Computed values

With PBEsol, we obtain for the (10-10) surface of BaGdO3 in R-3c (3.6 Å film) (remark: doubtful: the cells may differ in a second way, such as a distortion that only some of them made, so their differences needn't come from the stated change) a surface energy per unit area of 0.74 J m⁻². With PBEsol, we obtain for the (100) surface of MgPt2In in I4/mmm, tetragonal (d_slab = 4.2 Å) a surface energy per unit area of 1.34 J m⁻². With HSE06, we obtain for the (010) surface of Sc2PtPdGa4 in Amm2 (8.4 Å film) (remark: doubtful: it includes the strain energy of another functional's geometry) a surface energy per unit area of 1.58 J m⁻². With r²SCAN, we obtain for the (100) surface of Ca2Sc2Sb2P in I4/mmm (7.2 Å film) a surface energy per unit area of 0.71 J m⁻². With MACE-MPA-0 (machine-learned potential), we obtain for the (010) surface of Mn5Fe in Cmmm, orthorhombic (d_slab = 10.6 Å) a surface energy per unit area of 2.59 J m⁻². With OFR2, we obtain for the (100) surface of Ca2Pd2Ag in Immm, orthorhombic (d_slab = 8.9 Å) (remark: doubtful: it includes the strain energy of another functional's geometry) a surface energy per unit area of 1.01 J m⁻². Calculations on the (101) surface of IrIn2 in I4/mcm, tetragonal (d_slab = 6.4 Å) with PET-OMat-S (machine-learned potential) yield a surface energy per unit area of 0.70 J m⁻². Calculations on the (010) surface of ordered Cd0.75Zn0.25S0.75Se0.25 in Cm, monoclinic (d_slab = 10.2 Å) with r²SCAN yield a surface energy per unit area of 0.36 J m⁻². Calculations on the (100) surface of PbTi2O5 in Pmmn, orthorhombic (d_slab = 3.7 Å) with WC (remark: doubtful: it includes the strain energy of another functional's geometry) yield a surface energy per unit area of 0.67 J m⁻². Calculations on the (11-20) surface of KLiS in P63/mmc, hexagonal (d_slab = 8.3 Å) with r²SCAN yield a surface energy per unit area of 0.53 J m⁻². Calculations on the (010) surface of Ca6IrAg5 in Cmmm, orthorhombic (d_slab = 7.6 Å) with r²SCAN yield a surface energy per unit area of 0.64 J m⁻². Calculations on the (010) surface of CaH2F4 in Fddd (10.1 Å film) with r²SCAN yield a surface energy per unit area of 0.49 J m⁻². With r2SCAN+rVV10, we obtain for the (001) surface of RhTaO4 in P2/c, monoclinic (d_slab = 10.2 Å) a surface energy per unit area of 2.08 J m⁻². With HISS, we obtain for the (100) surface of Pd3Au2AgSn6 in C2/m (19.8 Å film) (remark: doubtful: it includes the strain energy of another functional's geometry) a surface energy per unit area of 0.98 J m⁻². Calculations on the (11-20) surface of AcScTeO6 in P312, trigonal (d_slab = 10.7 Å) with HISS (remark: doubtful: it includes the strain energy of another functional's geometry) yield a surface energy per unit area of 1.35 J m⁻². Calculations on the (100) surface of MgLaNO in Pca21 (5.7 Å film) with r²SCAN yield a surface energy per unit area of 0.77 J m⁻². Calculations on the (10-11) surface of IrRh4 in R-3m, rhombohedral (d_slab = 9.3 Å) with HSE06 (remark: doubtful: it includes the strain energy of another functional's geometry) yield a surface energy per unit area of 2.66 J m⁻². Calculations on the (0001) surface of hexagonal K3Bi in P63/mmc, hexagonal (d_slab = 21.7 Å) with HSE06 yield a surface energy per unit area of 0.18 J m⁻². Calculations on the (010) surface of Bi3SbTe6 in P21/m, monoclinic (d_slab = 6.5 Å) with LDA (remark: doubtful: it includes the strain energy of another functional's geometry) yield a surface energy per unit area of 0.46 J m⁻². With WC, we obtain for the (110) surface of ScZrPtPd in F-43m, cubic (d_slab = 4.6 Å) (remark: doubtful: it includes the strain energy of another functional's geometry) a surface energy per unit area of 1.50 J m⁻². With PET-OMAD-S (machine-learned potential), we obtain for the (0001) surface of HfSi2 in P6222 (11.3 Å film) a surface energy per unit area of 1.90 J m⁻². With vdW-DF3-opt1, we obtain for the (010) surface of ordered CdS0.75Te0.25 in Cm, monoclinic (d_slab = 8.5 Å) (remark: doubtful: it includes the strain energy of another functional's geometry) a surface energy per unit area of 0.37 J m⁻². Calculations on the (100) surface of NiCu3 in I4/mmm, tetragonal (d_slab = 5.3 Å) with r2SCAN+rVV10 (remark: doubtful: it includes the strain energy of another functional's geometry) yield a surface energy per unit area of 2.32 J m⁻². Calculations on the (10-10) surface of La3RhNi2Sn3 in P-62m, hexagonal (d_slab = 6.4 Å) with r²SCAN yield a surface energy per unit area of 1.16 J m⁻². With r²SCAN, we obtain for the (010) surface of CsMgInAs2 in C2/m (6.6 Å film) a surface energy per unit area of 0.53 J m⁻². Calculations on the (11-20) surface of CdInAsS in R3m, rhombohedral (d_slab = 12.7 Å) with r2SCAN+SOC (remark: doubtful: it includes the strain energy of another functional's geometry) yield a surface energy per unit area of 0.49 J m⁻². With optB86b-vdW, we obtain for the (110) surface of ScHfRhCo in F-43m, cubic (d_slab = 8.9 Å) (remark: doubtful: it includes the strain energy of another functional's geometry) a surface energy per unit area of 1.86 J m⁻². Calculations on the (001) surface of VCr2 in I4/mmm, tetragonal (d_slab = 17.2 Å) with PBEsol yield a surface energy per unit area of 3.86 J m⁻². Calculations on the (010) surface of Cs2SnHg2Te4 in C2/m, monoclinic (d_slab = 9.4 Å) with r2SCAN+rVV10 yield a surface energy per unit area of 0.30 J m⁻². With HSE06, we obtain for the (010) surface of Nb3Pd in Cmmm (6.6 Å film) (remark: doubtful: it includes the strain energy of another functional's geometry) a surface energy per unit area of 2.34 J m⁻². With r²SCAN, we obtain for the (110) surface of TaOsSb in F-43m (13.1 Å film) a surface energy per unit area of 2.13 J m⁻². Calculations on the (010) surface of LuBiO4 in C2/c, monoclinic (d_slab = 5.5 Å) with r²SCAN yield a surface energy per unit area of 1.40 J m⁻².